When the gas-phase protolysis Ni(CH2CHCH2)Cp + HI → NiCpI + CH3CHCH2 is calculated with ωB97X-D3(BJ), the distance between the newly bonded Ni and I atoms in the first product is 2.40 angstrom, the BO_Mayer(Ni–I) of the new bond in product 1 is 1.12, the Hirshfeld partial charge on the Ni atom of the first product is 0.20 e, the H–C internuclear separation for the new bond in the second-listed product is 1.10 angstrom and the BO_Mayer(H–C) of the new bond in product 2 is 0.96.